Within rev-vdW-DF2, an ordered monolayer of the carboxylic acid C7H6O2 (R-COOH → RCOO* + ½ H2, R = phenyl) on bare Cu(110) substrate (Γ = 4.46 molecules nm⁻², 2/cell) (remark: this kind of calculation missed its lab check; such tilts were far too large) is found to have an avg. tail tilt vs. surface normal of 21 degrees.
Within rev-vdW-DF2, an ordered monolayer of the phosphonic acid C6H7O3P (R-PO(OH)2 → RPO3H* + ½ H2, R = phenyl) on bare Rh(111) substrate (Γ = 4.6 molecules nm⁻², 2/cell) (remark: this kind of calculation missed its lab check; such tilts were far too large) is found to have an avg. tail tilt vs. surface normal of 12 degrees.
An ordered monolayer of the thiol C10H5F17S (R-SH → RS* + H*, R = 1H,1H,2H,2H-perfluorodecyl, H* on a surface anion) on clean (1-102) facet of α-phase Al2O3 (Γ = 2.74 molecules nm⁻², 2/cell) was studied in rev-vdW-DF2 (remark: this kind of calculation missed its lab check; such tilts were far too large), where its avg. tail tilt vs. surface normal equals 48 degrees.
An ordered monolayer of the silanetriol C18H40O3Si (O-H* + R-Si(OH)3 → O-Si(OH)2R* + H2O, R = octadecyl) on hydroxylated rutile SnO2(110), with 4.7 terminal OH and 4.7 bridging OH per nm² (Γ = 3.11 molecules nm⁻², 2/cell) was studied in rev-vdW-DF2 (remark: this kind of calculation missed its lab check; sensitive to the slab's thickness; such tilts were far too large; the silanes aren't cross-linked), where its avg. tail tilt vs. surface normal equals 57.5 degrees.
An ordered monolayer of the sulfonic acid C18H38O3S (R-SO3H → RSO3* + H*, R = octadecyl, H* on a surface anion) on bare tetragonal SrTiO3(001), SrO-ended (2.2 molecules per nm², 2 per cell) was studied in rev-vdW-DF2 (remark: this kind of calculation missed its lab check; such tilts were far too large), where its avg. tail tilt vs. surface normal equals 66.5 degrees.
An ordered monolayer of the carboxylic acid C13H23F3O2 (R-COOH → RCOO* + ½ H2, R = 12,12,12-trifluorododecyl) on bare Ta(110) (3.72 molecules per nm², 2 per cell) was studied in rev-vdW-DF2 (remark: this kind of calculation missed its lab check; such tilts were far too large; a carboxylate has bent over, and binds through its carbon too), where its avg. tail tilt vs. surface normal equals 49 degrees.
An ordered monolayer of the thiol C12H23F3S (R-SH → RS* + H*, R = 12,12,12-trifluorododecyl, H* on a surface anion) on bare AlN(10-10) (4.32 molecules per nm², 2 per cell) was studied in rev-vdW-DF2 (remark: this kind of calculation missed its lab check; such tilts were far too large), where its avg. tail tilt vs. surface normal equals 41 degrees.
An ordered monolayer of the amine C4H11N (R-NH2 → RNH2*, R = butyl) on bare Ru(10-10) (3.49 molecules per nm², 2 per cell) was studied in rev-vdW-DF2 (remark: this kind of calculation missed its lab check; such tilts were far too large), where its avg. tail tilt vs. surface normal equals 51 degrees.